Calculated properties

According to LAK on r²SCAN geometries, a Ga atom (bonded to 4 O; 2.59 Å from the defect) at interstitial H (charge +1; as a hydroxyl; nearest metals Ga at 2.3 Å, In at 2.4 Å, Ga at 2.6 Å, In at 3.0 Å and In at 3.4 Å) in amorphous indium-gallium oxide (2:1 In:Ga) (remark: such values missed their lab check; a learned potential made the glass) has a ⁷¹Ga quadrupole coupling C_Q (eQV_zz/h) of 10.2 MHz. At the hybrid DFT (HSE06) level, a pair made of the Li interstitial and Si at the Hf position in monoclinic hafnium oxide (charge 0, spin 1/2, about C1 symmetry, nucleus: O with 1 Si at 1.64 Å and 2 Hf at 2.10 to 2.18 Å, 1.64 Å from the atom with the most spin) (remark: this charge is never the stable one) shows an isotropic ¹⁷O hyperfine constant A_iso of -41.2 MHz, an axial component of the ¹⁷O hyperfine tensor, (A∥ − A_iso)/2 of -9.50 MHz, an e²qQ/h for ¹⁷O of -2.88 MHz, a quadrupolar asymmetry parameter ηQ of 0.67, a spin-up minus spin-down electron count in the atom's Voronoi cell of 0.053 electrons and a s contribution to the site's PAW-sphere spin magnetisation of 0.005 electrons. At the LAK on r²SCAN geometries level, an O atom (bonded to 1 In and 2 Zn; 3.01 Å from the defect) at an O vacancy holding one H (charge +1; as H on metal; the missing O was bonded to 1 In, 1 Ga and 2 Zn; nearest metals Ga at 1.8 Å, Zn at 2.0 Å, In at 2.5 Å, Zn at 2.6 Å and Ga at 3.2 Å) in non-crystalline In–Ga–Zn oxide with [In]:[Ga]:[Zn] = 1:1:4 (remark: such values missed their lab check; a learned potential made the glass) shows a ¹⁷O quadrupole coupling constant (C_Q) of 5.11 MHz. According to DFT-PBEsol, a single rhodium adatom on a pseudomorphic cobalt monolayer on rhodium (111) (remark: a lower site may have been missed; the added element's arrangement is assumed) has a distance to the closest Co atom at the transition state for the easiest surface hop of 2.26 angstrom, an adatom height at the transition state of the easiest hop, relative to the clean surface's outermost atom of 1.52 angstrom, a q_Bader at the saddle point of the easiest hop of -0.31 e and a magnitude of the adatom's Hirshfeld spin moment at the transition state of the lowest-barrier hop of 1.26 μ_B. According to LAK on r²SCAN geometries, an O atom (neighbours Ga at 1.80 Å (which has 4 O), Ga at 1.85 Å (4 O), Zn at 2.11 Å (4 O); 2.68 Å from the defect) at an O vacancy holding one H (charge -1; as H on metal; the missing O was bonded to 2 Ga and 1 Zn; nearest metals Ga at 1.4 Å, Ga at 2.1 Å, Zn at 2.6 Å, Ga at 2.9 Å and Ga at 3.1 Å) in non-crystalline In–Ga–Zn oxide with [In]:[Ga]:[Zn] = 1:2:1 (remark: such values missed their lab check; a learned potential made the glass; it may ionize in a larger cell; metals trap two of the electrons, and in HSE06 such forms are almost never as stable as charge +1) has a ¹⁷O quadrupole coupling constant (C_Q) of 5.43 MHz and a ηQ of 0.39. According to LAK with a full core hole on r²SCAN geometries, an O atom (neighbours Ga at 1.91 Å (which has 4 O), Ga at 2.12 Å (4 O), In at 2.15 Å (5 O), In at 2.57 Å (6 O); 2.4 Å from the defect) at an O vacancy (charge 0; the missing O was bonded to 2 In and 2 Ga; nearest metals In at 1.9 Å, Ga at 1.9 Å, Ga at 2.4 Å, In at 2.4 Å and In at 3.6 Å) in non-crystalline In–Ga–Zn oxide with [In]:[Ga]:[Zn] = 2:3:1 (remark: such values missed their lab check; a learned potential made the glass) has an E_onset(with defect) − E_onset(without defect) for the same atom's O K-edge absorption of -0.44 eV and a ΔE_centroid (O K-edge XAS, relative to the same atom without the defect) of -0.44 eV. According to DFT (r2SCAN), H interstitial in the interfacial region of Al₂O₃ on In-terminated (001) InAs (2.0 Å into the InAs from interface 2, the lower cation-terminated (001) face of InAs against Al2O3, bonded to 1 As at charge +1, bonded to 1 In at charge -1) (remark: one site in one model; one charge is only metastable; the same calculation in HSE06 missed its lab check) has a Fermi level position above the InAs VBM where the stable charge state changes between 0 and -1 of 0.46 eV. According to LAK on r²SCAN geometries, an O atom (bonded to 3 In and 1 Ga; 2.77 Å from the defect) at an O vacancy (charge 0; the missing O was bonded to 3 In and 1 Zn; nearest metals In at 1.8 Å, Zn at 2.1 Å, In at 2.3 Å, In at 2.3 Å and Ga at 3.3 Å) in non-crystalline In–Ga–Zn oxide with [In]:[Ga]:[Zn] = 2:1:1 (remark: such values missed their lab check; a learned potential made the glass) has a ¹⁷O quadrupole coupling constant (C_Q) of -2.90 MHz. At the r²SCAN+rVV10 level, the reaction Nb-O + HBr → Nb-Br + H-O of one molecule with one Nb-O bond in Nb₂O₅ (amorphous) (for cleavage of one 3.39 Å bond selected for a low transition-state energy, where the attacked Nb has 5 O neighbors and the departing O has 2 Nb neighbors, with angles of 113° and 134° to the bond at that O) (remark: this method missed its lab check on reaction energies; a learned potential made the glass; other bonds change too; the search is unsure in glasses with a metal; the molecule falls apart with no barrier; the attacked bond doesn't fully break; counted from a lower form of the glass) shows a ΔE_rxn (vs. free molecule + empty glass, negative = favourable) of -1.00 eV. At the r²SCAN+rVV10 on rev-vdW-DF2 geometries level, an ordered monolayer of the phosphonic acid C18H39O3P (R-PO(OH)2 → RPO3H* + H*, R = octadecyl, H* on a surface anion) on bare rutile TiO2(110) (5.23 molecules per nm², 2 per cell) (remark: not checked against measurements; sensitive to the slab's thickness; not every molecule is bonded to the surface; protons moved, so the layer isn't quite the equation's product) shows a reaction energy per molecule relative to the uncoated surface and gas-phase molecules (negative = favorable) of -3.50 eV. At the PBEsol on r²SCAN+rVV10 geometries level, perovskite-phase CaTiO₃ with Nd occupying 4 of the Ca sites and Al occupying 4 of the Ti sites in 8 formula units (one SQS realization, zero-stress geometry, s.g. P1, a ≤ b ≤ c in pseudocubic notation) (remark: not checked against measurements) shows an average calcium Born charge along a of 2.55 e, an average Z*bb(Ca) of 2.64 e, an average Born effective charge of Ca along the c axis of 2.63 e, an average neodymium Born charge along a of 3.96 e, an average Z*bb(Nd) of 4.09 e and an average Born effective charge of Nd along the c axis of 4.13 e. According to DFT-PBEsol, a Ni adatom on Pd(100) has an adatom–Pd bond length (shortest) at the most stable site of 2.42 angstrom, an adatom z coordinate at its ground-state site, with the clean surface's topmost atom at z = 0 of 1.40 angstrom, a Bader charge in the most favourable adsorption site of 0.26 e and an absolute Hirshfeld spin moment of the adatom at its most stable site of 1.07 μ_B. According to r²SCAN on HSE06 geometries, a pair made of Si on a lattice site and B on a lattice site in cubic diamond (carbon) (S = 1/2 center, net charge 0, symmetry ~C3v) has a net unpaired spin on all boron atoms combined of 0.29 electrons, a net unpaired spin on all carbon atoms combined of 0.54 electrons and a net unpaired spin on all silicon atoms combined of 0.17 electrons. According to r²SCAN+rVV10, the etch step *GeF + HF(g) → *GeF-F + H (on 1 O) (HF splitting its H-F bond) on fluorinated rutile GeO2(110), with 5.6 terminal F and 5.6 bridging F per nm² (1.07 nm² cell) (remark: sensitive to the slab's thickness) has a ZPE correction to the reactant adsorption energy of 0.06 eV. According to r²SCAN ΔSCF on r²SCAN+rVV10 geometries, a surface Co atom (bonded to 9 Co, and to In of the adsorbate; level with the adsorbate-free surface's top heavy atom; one of 2 alike) beside the adsorbed product of the step InMe3 → InMe2* + Me* on Co(0001) (clean surface) (surface coverage 1.19 nm⁻²) (remark: its lab check passed, but had no case like this; its calibration, in a metal, may not carry over; the product may have lower forms; about the mean of a spin-split line) has a binding energy of the Co 2p3/2 photoemission line (zero at the Fermi level, calibrated using one measured line) of 778.36 eV. According to binary-encounter-Bethe (BEB) theory on G0W0 levels//ωB97X-D3(BJ), gaseous Ga(dmae) (name: (2-dimethylaminoethoxo)gallium) (remark: not checked against measurements) has a total electron-impact ionization cross section Q_ion(50 eV) of 17.7 Å², a total electron-impact ionization cross section Q_ion(70 eV) of 18.8 Å², a total electron-impact ionization cross section Q_ion(100 eV) of 18.5 Å², a total electron-impact ionization cross section Q_ion(200 eV) of 15.1 Å², a total electron-impact ionization cross section Q_ion(500 eV) of 9.19 Å² and a total electron-impact ionization cross section Q_ion(1000 eV) of 5.70 Å².